Computed values

compound, space group, case, method, remark, isotropic ²⁹Si hyperfine coupling a [MHz], axial ²⁹Si hyperfine coupling b (A∥ = a + 2b) [MHz]
diamond cubic silicon, "Fd-3m, No. 227", "Zn_Si–Zn_Si, charge 0, spin 1, about D3d symmetry, nucleus: Si with 4 Si at 2.36 Å, 3.83 Å from the atom with the most spin, mean of 6 alike", PBEsol on HSE06 geometries, the ground state is unsure; probably depends on the cell's size; the isotropic part lacks core polarization, -1.92, -0.99